DFT results

Task: estimate the r²SCAN result for Ge$_{7}$Nb$_{3}$N$_{12}$ in P6$_{3}$/mcm, No. 193.
Answer: average volume per atom 12.5 Å³/atom

Task: estimate the r²SCAN result for LiBaAgSiO4 in I-4.
Answer: average volume per atom 13.3 Å³/atom

Task: estimate the r2SCAN+rVV10 result for CsNa$_{2}$Th$_{4}$Mg$_{6}$P$_{6}$N$_{4}$F in I4/mmm, No. 139.
Answer: average volume per atom 20.0 Å³/atom

Q: What does r²SCAN give for Ti$_{4}$CuAu$_{3}$ in P4/nmm, No. 129?
A: The average volume per atom is 16.2 Å³/atom.

Q: What does r²SCAN give for Co$_{3}$Ni in Pm$\bar{3}$m, No. 221?
A: The average volume per atom is 10.7 Å³/atom.

Task: estimate the r²SCAN result for La$_{2}$Pd$_{3}$Ga$_{7}$ in P$\bar{6}$m2, No. 187.
Answer: average volume per atom 18.6 Å³/atom

Task: estimate the r²SCAN result for Ni$_{8}$Cu$_{3}$Ga$_{4}$Sn$_{2}$Ge$_{2}$ in P1, No. 1.
Answer: average volume per atom 13.8 Å³/atom

Task: estimate the r²SCAN result for CsLa$_{3}$Hf$_{4}$Sb$_{2}$Te$_{2}$O$_{24}$ in P$\bar{3}$, No. 147.
Answer: average volume per atom 15.5 Å³/atom

Q: What does r2SCAN+rVV10 give for Sr$_{2}$GeSi in Amm2, No. 38?
A: The average volume per atom is 27.9 Å³/atom.

Task: estimate the r²SCAN result for Fe$_{2}$Pt$_{4}$Si in P4/mmm, No. 123.
Answer: average volume per atom 14.6 Å³/atom

Q: What does r2SCAN+rVV10 give for GeSbSe in C2/m, No. 12?
A: The average volume per atom is 28.4 Å³/atom.

Task: estimate the r2SCAN+rVV10 result for Cs$_{5}$BC$_{5}$ in C222$_{1}$, No. 20.
Answer: average volume per atom 45.0 Å³/atom

Task: estimate the r2SCAN+rVV10 result for CsBe$_{6}$Si$_{9}$P$_{15}$ in Cmcm, No. 63.
Answer: average volume per atom 18.2 Å³/atom

Q: What does r²SCAN give for Hf$_{7}$ZrO$_{16}$ in P1, No. 1?
A: The average volume per atom is 11.2 Å³/atom.

Q: What does GGA-PBEsol give for TiMo7N12 in Cm?
A: The average volume per atom is 10.8 Å³/atom.

Q: What does r²SCAN give for Pd$_{4}$VMo$_{7}$N$_{6}$ in P$\bar{6}$m2, No. 187?
A: The average volume per atom is 11.6 Å³/atom.

Task: estimate the r²SCAN result for Bi16Ti14RuWO56 in C2.
Answer: average volume per atom 13.0 Å³/atom

Q: What does r²SCAN give for pyrochlore thallium niobate?
A: The average volume per atom is 15.2 Å³/atom.

Task: estimate the HSE06+D3 result for K$_{2}$SeS$_{4}$ in P$\bar{1}$, No. 2.
Answer: average volume per atom 26.0 Å³/atom

Task: estimate the r²SCAN result for Lu$_{8}$Sc$_{8}$Pd$_{8}$H in C2/m, No. 12 (treated as non-magnetic).
Answer: average volume per atom 20.4 Å³/atom

Q: What does r²SCAN give for Ag$_{4}$Cd$_{2}$Al$_{3}$ in R3m, No. 160?
A: The average volume per atom is 17.4 Å³/atom.

Q: What does r2SCAN+rVV10 give for La$_{12}$CoNi$_{9}$Ir$_{2}$Al$_{12}$ in P31m, No. 157?
A: The average volume per atom is 19.9 Å³/atom.

Task: estimate the r2SCAN+rVV10 result for Pt$_{4}$Br$_{7}$F$_{9}$ in P1, No. 1.
Answer: average volume per atom 19.6 Å³/atom

Q: What does GGA-PBEsol give for Re$_{9}$Al$_{8}$Si$_{10}$ in I4mm, No. 107?
A: The average volume per atom is 13.4 Å³/atom.

Q: What does r2SCAN+rVV10 give for In4Al4SbAs7 in P2221?
A: The average volume per atom is 25.9 Å³/atom.

Task: estimate the r2SCAN+rVV10 result for Ba$_{3}$Ge$_{2}$H$_{2}$O$_{6}$ in R$\bar{3}$m, No. 166.
Answer: average volume per atom 15.9 Å³/atom

Q: What does HSEsol give for SrLaGaO$_{4}$ (strontium lanthanum gallate) in Cmcm, No. 63?
A: The average volume per atom is 12.9 Å³/atom.

Q: What does r2SCAN+rVV10 give for La$_{6}$SnTe$_{7}$ in P$\bar{1}$, No. 2?
A: The average volume per atom is 39.3 Å³/atom.

Task: estimate the r²SCAN result for Pb$_{4}$Ho$_{3}$LuO$_{14}$ in R$\bar{3}$m, No. 166.
Answer: average volume per atom 13.6 Å³/atom

Task: estimate the r²SCAN result for SrCuBeGaSe$_{4}$ in P3$_{1}$, No. 144.
Answer: average volume per atom 23.0 Å³/atom

Task: estimate the r²SCAN result for CaPt in P4/mmm, No. 123.
Answer: average volume per atom 20.7 Å³/atom

Task: estimate the r²SCAN result for NiAu31Tl15PbSb4P28 in Pm.
Answer: average volume per atom 22.5 Å³/atom